A thin film exposing the (010) face of FeSb2 (approx. thickness 10 Å, Sn instead of the outermost Sb) was studied in GGA-PBE, where its total magnetic moment per atom equals 0.52 μB per atom.
Within LDA, Cl2NiO2Sn (space group Pmm2) is found to have a softest optical mode frequency at q = 0 (negative if unstable) of 98.27 cm-1.